Computed values

According to rev-vdW-DF2, TaPt2Te6 (C2/m) has a V/N of 26.7 Å³/atom.

According to DFT-PBE, BiHf2KO6 (P4/mmm) has a V/N of 14.0 Å³/atom.

According to MACE-MPA-0 (machine-learned potential), Li3S2Se (P4/mmm) has a V/N of 15.7 Å³/atom.

According to DFT (LDA), ordered Cd0.5Zn0.5O (P-4m2) (ε_[100] = +1.5%, uniaxial) has a V/N of 13.4 Å³/atom.

At the DFT-PBEsol level, Al3As4Ga3P2 (P3m1) shows a V/N of 21.9 Å³/atom.

According to DFT-r2SCAN, HfN7Nb4Ta2 (Cm) (+1% (001) biaxial strain) has a V/N of 11.2 Å³/atom.

At the rev-vdW-DF2 level, hexagonal Sb4GeTe7 (P-3m1) shows a V/N of 31.7 Å³/atom.

According to MACE-MPA-0 (machine-learned potential), Al3N7Sc4 (Immm) (+2.4% (001) biaxial strain) has a V/N of 10.7 Å³/atom.